DD-RSH-CAM predicts that a boron interstitial defect in rhombohedral molybdenum disulfide (remark: a lower state may be missing; a charge may not be stable; this method missed its lab check) has an ε(0/+) − Ev of 0.49 eV, an Ec − ε(0/+) of 0.90 eV, an ε(−/0) − Ev of 0.58 eV and an Ec − ε(−/0) of 0.80 eV.

r2SCAN+rVV10 + SOC predicts that Rh on Pd's site in free-standing monolayer PdS2 (pentagonal) (remark: such values missed their lab check) has an ε(0/+) − Ev of -0.43 eV, an Ec − ε(0/+) of 1.84 eV, a position of the +1/0 defect transition level relative to E_vac of -6.18 eV, an ε(−/0) − Ev of 1.15 eV, an Ec − ε(−/0) of 0.27 eV and a position of the 0/-1 defect transition level relative to E_vac of -4.60 eV.

r2SCAN with HSE06 band edges + a polaron self-interaction correction gives germanium substituting for titanium in PZT 50/50 (R3m) (remark: may be too deep; a charge may not be stable; the host's gap is unsure) an ε(0/+) − Ev of 0.08 eV and an Ec − ε(0/+) of 3.80 eV.

r2SCAN with HSE06 band edges gives titanium substituting for carbon in 4H-silicon carbide (P6₃mc) (Wyckoff 2b site, 4-fold coordinated by Si, mean neighbour distance 1.88 Å) (remark: less sure for a partly filled d or f shell; a charge may not be stable; an unsure finite-size correction; the host's gap may be too narrow; this method missed its lab check) an ε(2+/3+) − Ev of 0.27 eV and an Ec − ε(2+/3+) of 2.87 eV.

HSE06 gives ruthenium substituting for boron in hexagonal boron nitride (remark: less sure for a partly filled d or f shell; the host's gap may be too narrow) an ε(0/+) − Ev of 1.92 eV, an Ec − ε(0/+) of 3.59 eV, an ε(−/0) − Ev of 3.38 eV, an Ec − ε(−/0) of 2.13 eV, an ε(2−/−) − Ev of 5.18 eV and an Ec − ε(2−/−) of 0.34 eV.

HISS gives interstitial Ru in monoclinic HfO2 (P21/c) (net spin 0 μB at charge 0 and 1 μB at charge -1, in a metastable form at charge -1) (remark: one charge is never the lowest (negative U); this method missed its lab check) an ε(−/0) − Ev of 6.26 eV and an Ec − ε(−/0) of 0.31 eV.

r²SCAN gives a-In-Ga-Zn-O (In:Ga:Zn = 2:1:3) containing an O_i defect (at a site where it rests at charge 0 as a peroxide ion, with O bonded to Ga at 1.91 Å, In at 2.38 Å, and O bonded to Zn at 2.01 Å, Zn at 2.02 Å, Zn at 2.15 Å) (remark: a learned potential made the glass; not checked against measurements, and a related check on crystals missed; one site in one model; includes a lasting rearrangement of the glass) an ε(2−/0) − Ev of 0.37 eV.

dielectric-dependent range-separated hybrid r2SCAN gives a pair of neighboring Te vacancies in the same atomic plane of a freestanding GaTe monolayer (remark: the same atoms are lower as another defect; such values missed their lab check) an ε(+/2+) − Ev of 0.31 eV, an Ec − ε(+/2+) of 2.52 eV and a position of the +2/+1 defect transition level relative to E_vac of -5.78 eV.

HSE06 predicts that substitutional tin paired with a hydrogen interstitial defect in α-germanium (N↑ − N↓ equivalent to 1 μB at q = 0 and 0 μB at q = -1) (remark: one charge is never the lowest (negative U)) has an ε(−/0) − Ev of 0.23 eV and an Ec − ε(−/0) of 0.56 eV.

r²SCAN gives a fluorine interstitial defect in hexagonal gallium nitride (N↑ − N↓ equivalent to 1 μB at q = 0 and 0 μB at q = -1) (remark: one charge is never the lowest (negative U); this method missed its lab check) an ε(−/0) − Ev of 0.16 eV and an Ec − ε(−/0) of 2.20 eV.

r²SCAN gives copper substituting for magnesium in rock-salt magnesium oxide (most stable geometry for each charge state) (remark: not checked against measurements) an ε(−/0) − Ev of 3.09 eV, a pressure coefficient of ε(0/-1) − EV of 25 meV/GPa and a pressure dependence of the (0/-1) level depth below EC, d(EC − ET)/dP of 36 meV/GPa.

HSE06 predicts that a molybdenum interstitial defect in B-tantalum pentoxide (remark: a lower state may be missing; less sure for a partly filled d or f shell; the host's gap is unsure; this method missed its lab check) has an ε(4+/5+) − Ev of 2.25 eV, an Ec − ε(4+/5+) of 2.51 eV, an ε(3+/4+) − Ev of 2.67 eV, an Ec − ε(3+/4+) of 2.09 eV, an ε(0/+) − Ev of 3.77 eV and an Ec − ε(0/+) of 0.99 eV.

HSE06 predicts that O_Sn defect in a free-standing SnO monolayer (remark: the same atoms are lower as another defect; such values missed their lab check) has an ε(2−/−) − Ev of 2.00 eV, an Ec − ε(2−/−) of 1.99 eV and a position of the -1/-2 defect transition level relative to E_vac of -4.10 eV.

HSE06 predicts that the N-for-O substitution in amorphous Ga-Zn oxide with 5 Ga to every 1 Zn (site: O, original bonds: O–Ga 1.82 Å, O–Ga 1.84 Å, O–Ga 1.95 Å) (remark: a learned potential made the glass; not checked against measurements, and a related check on crystals missed; one site in one model; may include the glass's own relaxation; includes a lasting rearrangement of the glass) has an ε(−/+) − Ev of 2.56 eV.

In experiments on Ga2O3 (β, C2/m), the defect level below the conduction band is 30 meV (for Si, donor, Ga site, temperature-dependent Hall effect) and the defect level below the conduction band is 28.5 meV (single crystal, for Si, donor, donor density 1.43e17 cm-3, CZ bulk, temperature-dependent Hall effect). DD-RSH-CAM + a hydrogenic model with r2SCAN's band mass gives silicon substituting for gallium in beta-gallium oxide (4i Wyckoff site, 4 O neighbours, mean distance 1.85 Å) (remark: the host's gap may be too wide; this method missed its lab check) an ε(0/+) − Ev of 5.71 eV and an Ec − ε(0/+) of 0.03 eV.

DD-r2SCAN predicts that germanium substituting for zirconium paired with a fluorine interstitial defect in monoclinic zirconia (P2₁/c) (most stable geometry for each charge state) (remark: not checked against measurements) has an ε(3−/−) − Ev of 4.46 eV, a pressure coefficient of ε(-1/-3) − EV of 66 meV/GPa and a pressure dependence of the (-1/-3) level depth below EC, d(EC − ET)/dP of -64 meV/GPa.